Calculated properties

monoclinic Rb3VCl6 (space group C2/c, No. 15); r²SCAN+U+rVV10 shifted to the HSE06 gap; lowest photon energy with direct absorption coefficient α_dir ≥ 1 μm⁻¹ 3.16 eV; calculated absorption edge offset above Eg 0.12 eV; lowest photon energy with direct absorption coefficient α_dir ≥ 10 μm⁻¹ 4.78 eV; direct-transition absorption coefficient α(589 nm) 0.00 per μm; theoretical maximum power conversion efficiency of a 0.5 μm thick solar cell from direct absorption 1.0 %
rhombohedral Li2CoSn3O8 (space group R-3m, No. 166); r²SCAN+U shifted to the HSE06 gap; lowest photon energy with direct absorption coefficient α_dir ≥ 1 μm⁻¹ 4.26 eV; calculated absorption edge offset above Eg 1.23 eV; lowest photon energy with direct absorption coefficient α_dir ≥ 10 μm⁻¹ 5.03 eV; direct-transition absorption coefficient α(589 nm) 0.00 per μm; theoretical maximum power conversion efficiency of a 0.5 μm thick solar cell from direct absorption 0.5 %
orthorhombic LiMg2TcN4 (space group Pmn2_1, No. 31); r²SCAN shifted to the HSE06 gap; lowest photon energy with direct absorption coefficient α_dir ≥ 1 μm⁻¹ 3.26 eV; calculated absorption edge offset above Eg 0.09 eV; lowest photon energy with direct absorption coefficient α_dir ≥ 10 μm⁻¹ 3.31 eV; direct-transition absorption coefficient α(589 nm) 0.00 per μm; theoretical maximum power conversion efficiency of a 0.5 μm thick solar cell from direct absorption 2.4 %
C12H18Cl4N2 (space group P-1); r²SCAN+rVV10 shifted to the HSE06 gap; lowest photon energy with direct absorption coefficient α_dir ≥ 1 μm⁻¹ 4.92 eV; calculated absorption edge offset above Eg 0.00 eV; lowest photon energy with direct absorption coefficient α_dir ≥ 10 μm⁻¹ 6.00 eV; direct-transition absorption coefficient α(589 nm) 0.00 per μm; theoretical maximum power conversion efficiency of a 0.5 μm thick solar cell from direct absorption 0.0 %